CoMnF4 [C2/m] / r2SCAN+U / volume 12 Å³/atom
ScCrN2 [C2/c] / r2SCAN+rVV10 / volume 10 Å³/atom